Simulation summary

crystal & space group & case & theory & remark & result \\
\hline
reaction AlH(CH$_{3}$)$_{2}$* → AlH(CH$_{3}$)* + CH$_{3}$* on Al-terminated θ-CuAl$_{2}$(001) precovered with 2.2 hfac per nm² & - & 1.83 nm² cell, hfac: hexafluoroacetylacetonate & optB88-vdW//rev-vdW-DF2 & the same calculation in rev-vdW-DF2 missed its lab check on clean surfaces' barriers; counts from the reactant's rearranged layer; the search may have missed a lower arrangement of the layer & energy of the transition state relative to the gas-phase reactant -1.34 eV \\
reaction H2* → 2 H* on Al-terminated γ-TiAl(110) precovered with 8.8 H per nm² & - & simulation cell of 1.37 nm² in the surface plane & harmonic transition-state theory on rev-vdW-DF2 & this method missed its lab check on clean surfaces' barriers & log10 of the forward rate constant in s⁻¹ (200 °C) 1.9; log10 of the forward rate constant in s⁻¹ (300 °C) 3.2; log10 of the forward rate constant in s⁻¹ (400 °C) 4.2; log10 of the backward rate constant in s⁻¹ (300 °C, per site at unit coverages) 3.6; log10 of the reaction probability per collision from the gas (300 °C, if the layer doesn't block it) -8.6 \\
clean Ru(0001) & - & band of the torsion of CH3 bonded to three Ru (mixed with the rock of CH3 bonded to three Ru; one mode per cell) at the reacting site after the step SiMe3* → SiMe2* + Me* (earlier: SiMe3(NMe2) dissociates at its bond to NMe2), lateral cell size 1.0 nm² & DFT (PBEsol) & such values missed their lab check in r2SCAN+rVV10; the product may have lower forms & harmonic wavenumber 499 cm-1 \\
C & Fd-3m & Be on C's site next to O on C's site, charge -1, spin 1/2, about Cs symmetry, nucleus: C with 4 C at 1.49 to 1.55 Å, 1.49 Å from the atom with the most spin & PBEsol on HSE06 geometries & - & isotropic ¹³C hyperfine coupling a -19.6 MHz; axial ¹³C hyperfine coupling b (A∥ = a + 2b) 1.15 MHz; net spin on the atom (in its Voronoi cell) 0.003 electrons \\
phosphorus vacancy near the interface of HfO$_{2}$ with the In-terminated (001) surface of InP & - & depth 8.0 Å into InP from interface 1 (top cation-terminated InP(001)/HfO$_{2}$ interface), bonded to 4 In & HSE06 hybrid DFT & one site in one model & net spin moment (charge state -1) 0.00 μB; shortest distance across the vacancy, In-In (charge state -1) 3.06 Å \\
wurtzite GaN & P63mc & B on Ga's site next to interstitial F, charge 0, spin 1/2, about Cs symmetry, nucleus: B with 1 F at 1.38 Å and 3 N at 1.62 to 1.63 Å, part of the defect, 3.38 Å from the atom with the most spin & r2SCAN on HSE06 geometries & - & quadrupole coupling eQVzz/h of ¹¹B 0.74 MHz; net spin on the atom (in its Voronoi cell) 0.012 electrons \\
hydroxylated m-HfO$_{2}$(-111) with 2.3 terminal OH, 2.3 bridging OH and 2.3 H$_{2}$O per nm² & - & C atom (bonded to 3 H and C) of intact adsorbed EtOH, surface coverage 0.76 nm⁻² & r2SCAN ΔSCF on r2SCAN+rVV10 geometries & not checked against measurements & core-level C 1s binding-energy shift (relative to C bonded to 3 H and C in gaseous EtOH) -0.09 eV; initial-state part of the C 1s shift (relative to C bonded to 3 H and C in gaseous EtOH) 0.90 eV; final-state (screening) part of the C 1s shift (relative to C bonded to 3 H and C in gaseous EtOH) -0.99 eV \\
(0001) surface of fluorinated α-Al$_{2}$O$_{3}$, 10.2 F atoms/nm² & - & ligand transfer F* + B(CH3)3 → CH3* + BF(CH3)2, which hands CH3 to a top Al atom (originally bonded to 2 O and 2 F), lateral cell area of 1.37 nm² & rev-vdW-DF2//r2SCAN+rVV10 & not checked against measurements; the starting site has a lower form & energy of the most strongly bound state found (relative to the separated reactants) -0.68 eV; reaction energy (from the most strongly bound state found to the separated products) 0.72 eV \\